## Si(110) with an overlayer of SiO2, Si atom (bonded to 4 Si at 2.36 to 2.52 Å; 3.5 Å from the defect's centre; 8.5 Å into the Si from the interface) at a Si vacancy (charge 0; 6.7 Å into the Si from the interface) in a stack
r²SCAN ΔSCF on HSE06 geometries results
remark: atoms' shifts narrowly missed their lab check; one small model of the interface; the frozen core made Si's shifts 12% too large in test molecules
core-level Si 2p binding-energy shift (relative to the same atom without the defect): 0.15 eV